Calculations on the (001) surface of PrPtAl (Pnma) (ending in Pr over Pt) with r2SCAN meta-GGA yield a shift of the outer Pr atoms toward the vacuum, relative to the slab midplane of 0.09 Å.

With r2SCAN meta-GGA, we obtain for the (010) surface of La2NCl3 (Ibam) (ending in Cl over La) a shift of the outer Cl atoms toward the vacuum, relative to the slab midplane of 0.02 Å.

Calculations on the (100) face of H₈O₈PtSr₂ (P2₁/c, monoclinic) (terminated by H over O, H and O) with r2SCAN meta-GGA yield a shift of the outer H atoms toward the vacuum, relative to the slab midplane of 0.27 Å.

With r2SCAN meta-GGA, we obtain for the (100) face of AlSn₂Zr₅ (I4/mcm, tetragonal) (terminated by Zr over Sn) a shift of the outer Zr atoms toward the vacuum, relative to the slab midplane of -0.28 Å.

Calculations on the (101̄1) face of AlB2-type scandium diboride (P6/mmm, hexagonal) (terminated by B over Sc) with r2SCAN meta-GGA yield a shift of the outer B atoms toward the vacuum, relative to the slab midplane of -0.23 Å.

Calculations on the (100) face of ordered NbW₀.₂₅Mo₀.₇₅ (P4/mmm, tetragonal) (terminated by a half layer of Nb over WMo₃) with r2SCAN meta-GGA yield a shift of the outer Nb atoms toward the vacuum, relative to the slab midplane of -0.22 Å.

Calculations on the (001) face of α-Ca₂H₂O₅Si (terminated by a half layer of O over H, O, Si, Ca, 2 O and H) with r2SCAN meta-GGA yield a shift of the outer O atoms toward the vacuum, relative to the slab midplane of -1.45 Å.

With r2SCAN meta-GGA, we obtain for the (010) face of CuHfSi₄Zr (Cmcm, orthorhombic) (terminated by Si over Hf) a shift of the outer Si atoms toward the vacuum, relative to the slab midplane of -0.25 Å.